DFT results

Calculations on the aqueous [VO2(H2PO4)(H2O)3] complex (distorted octahedral, singlet, ligand bound by 1 phosphoryl O, protonated at phosphoryl O ×2; ligand, in any protonation state: phosphate) with ωB97M-V/SMD//B3LYP-D4 with no outer waters yield a Wiberg bond order from V to the ligand's phosphoryl O of 0.48, a minimum Wiberg index of the V=O bonds of 1.89, a largest V=O Wiberg bond index of 1.90, a lowest V–O(H2O) WBI of 0.15 and a highest WBI among the V–H2O bonds of 0.30.